r²SCAN ΔSCF on r²SCAN+rVV10 geometries gives a C atom (bonded to 3 H and C; one of 3 alike) of intact adsorbed (3-aminopropyl)triethoxysilane on amorphous SiO2 with 4.1 F per nm² (coverage 0.69 per nm²) (remark: its lab check passed, but had no case like this; one small patch, and a learned potential made the glass; the surface is metastable, as it has a lower form) a C 1s BE (vs. E_vac of the adsorbate-free surface, one-point calibration to experiment) of 290.95 eV. r²SCAN ΔSCF on r²SCAN+rVV10 geometries predicts that a C atom (in C6H18N3Sn; bonded to 3 H and N; C-N 1.45 Å) of the adsorbed product of the step Sn(NMe2)4 → Sn(NMe2)3* + NMe2* on clean monoclinic HfO2(-111) slab (0.76 nm⁻² coverage) (remark: its lab check passed, but had no case like this; the product may have lower forms) has a C 1s BE (vs. E_vac of the adsorbate-free surface, one-point calibration to experiment) of 290.67 eV.